Calculated properties

tetragonal TaFeSb (I4̄m2), neutral tantalum-on-iron antisite defect, under -0.5% of biaxial strain in the (001) plane (on the ordered crystal's own axes), 24-atom cell, from the pure elements
functional: TPSS
remark: doubtful: it includes the strain energy of another functional's geometry
formation energy: 5.78 eV

tetragonal Ni₃Al₅ (P4/mmm), neutral nickel vacancy (site 3 of 3), 32-atom cell, Al-rich
functional: PBEsol
formation energy: -0.12 eV

trigonal Ge (P3̄m1), neutral germanium interstitial, 36-atom cell, from the pure elements
functional: PBEsol
remark: doubtful
formation energy: 2.41 eV

cubic PbGe (F4̄3m), neutral lead-on-germanium antisite defect, 32-atom cell, Pb-rich
functional: MACE-MPA-0 (machine-learned potential)
formation energy: 0.70 eV

orthorhombic ordered Sn₀.₅Ge₀.₅O₂ (Pnc2), neutral germanium vacancy, 24-atom cell, from the pure elements
functional: MACE-MPA-0 (machine-learned potential)
formation energy: 10.64 eV

monoclinic ordered In₀.₅Ga₁.₅O₃ (Cm), neutral oxygen vacancy (site 2 of 6), 30-atom cell, from the pure elements
functional: r2SCAN
remark: doubtful: it includes the strain energy of another functional's geometry
formation energy: 4.71 eV

KLi4NbO5 (P-1), neutral O vacancy (site 4 of 5), 44-atom cell, from the pure elements
functional: r2SCAN
formation energy: 6.48 eV

rhombohedral Ba₂SrP₂O₈ (R3̄m), neutral strontium-on-barium antisite defect, 26-atom cell, from the pure elements
functional: MACE-MPA-0 (machine-learned potential)
formation energy: -0.04 eV

TiNbB4 (P6/mmm), neutral Nb vacancy, 24-atom cell, from the pure elements
functional: MACE-MPA-0 (machine-learned potential)
formation energy: 3.99 eV

trigonal ordered Hf₀.₅Zr₀.₅SnS₂Se₂ (P3m1), neutral selenium vacancy (site 3 of 4), 36-atom cell, from the pure elements
functional: MACE-MPA-0 (machine-learned potential)
remark: doubtful: it includes the strain energy of another functional's geometry
formation energy: 0.84 eV

Ba2ZnMoO6 (Fm-3m), neutral Mo vacancy, 40-atom cell, from the pure elements
functional: LDA
remark: doubtful: it includes the strain energy of another functional's geometry
formation energy: 16.46 eV

trigonal Ag₅Pb₂O₆ (P3̄1m), neutral lead vacancy, 26-atom cell, from the pure elements
functional: PBEsol
formation energy: 5.36 eV

hexagonal ordered W₀.₅Mo₀.₅STe (P6̄m2), neutral sulfur vacancy, 24-atom cell, from the pure elements
functional: rev-vdW-DF2
formation energy: 3.58 eV

Ba3AlNbO7 (I4mm), neutral Li interstitial, 24-atom cell, from the pure elements
functional: PBE
remark: doubtful: it includes the strain energy of another functional's geometry
formation energy: 1.19 eV

monoclinic ZnCd₂Hg₃S₃Te₃ (Cm), neutral tellurium-on-mercury antisite defect (site 1 of 2), 36-atom cell, from the pure elements
functional: r2SCAN+D4
remark: doubtful: it includes the strain energy of another functional's geometry
formation energy: 1.78 eV

triclinic InAl₂Sb₃ (P1), neutral indium vacancy (site 2 of 2), 24-atom cell, from the pure elements
functional: LDA
remark: doubtful: it includes the strain energy of another functional's geometry
formation energy: 2.64 eV

GaAl2As3 (Imm2), neutral Al vacancy, 30-atom cell, from the pure elements
functional: PET-OMat-S (machine-learned potential)
formation energy: 3.80 eV

AuAg (R-3m), neutral N interstitial, 32-atom cell, Ag-rich
functional: MACE-MPA-0 (machine-learned potential)
formation energy: 3.44 eV

fcc Mg, neutral lattice vacancy, 36-atom cell, from the pure elements
functional: LAK
remark: doubtful: it includes the strain energy of another functional's geometry
formation energy: 1.00 eV
observed: Mg (P63/mmc): vacancy formation energy 0.9 eV

hexagonal FeNiP (P6̄2m), neutral nickel vacancy, 27-atom cell, from the pure elements
functional: SevenNet-0 (machine-learned potential)
formation energy: 0.49 eV

TiTa2Ge2Si4 (C2), neutral Ta vacancy, 27-atom cell, from the pure elements
functional: PBEsol
remark: doubtful: it includes the strain energy of another functional's geometry
formation energy: 3.64 eV

Bi5SbTe9, neutral Te vacancy (site 5 of 9) in a sheet, 30-atom cell, from the pure elements
functional: PBEsol
formation energy: 1.35 eV

monoclinic Hf₄Ti₃IrSi₈ (Pm), neutral hafnium-on-titanium antisite defect (site 1 of 3), 32-atom cell, from the pure elements
functional: PBEsol
formation energy: -0.04 eV

tetragonal Pd₆ZnPb (P4/mmm), neutral zinc-on-palladium antisite defect (site 2 of 2), 32-atom cell, from the pure elements
functional: PET-OMAD-S (machine-learned potential)
formation energy: -0.84 eV

trigonal VSi₂ (P3₁12), neutral vanadium vacancy, 27-atom cell, Si-rich
functional: PBE
formation energy: 1.72 eV

MgZnO2 (P-6m2), neutral Zn-on-Mg antisite, 32-atom cell, from the pure elements
functional: PBEsol
formation energy: 2.67 eV

rhombohedral ordered ZnSn₀.₅Ge₀.₅O₃ (R3), neutral zinc-on-germanium antisite defect, 40-atom cell, from the pure elements
functional: MACE-MPA-0 (machine-learned potential)
formation energy: 2.81 eV

MgSe2O5 (Pbcn), neutral Mg interstitial, 32-atom cell, from the pure elements
functional: MACE-MPA-0 (machine-learned potential)
formation energy: -1.58 eV

tetragonal CuCo₂S₄ (I4₁/amd), neutral copper vacancy, 28-atom cell, from the pure elements
functional: PET-OMat-S (machine-learned potential)
formation energy: 1.35 eV

A15 V3Si (Pm-3n), neutral Si vacancy, 32-atom cell, Si-rich
functional: r2SCAN
remark: doubtful: it includes the strain energy of another functional's geometry
formation energy: 5.24 eV

rhombohedral Hf₃Si₃N₈ (R3), neutral silicon vacancy, 28-atom cell, from the pure elements
functional: PBEsol
formation energy: 7.84 eV

trigonal Si₂CGe (P3m1), neutral silicon-on-germanium antisite defect (site 2 of 2), 32-atom cell, from the pure elements
functional: SCAN
remark: doubtful: it includes the strain energy of another functional's geometry
formation energy: -0.34 eV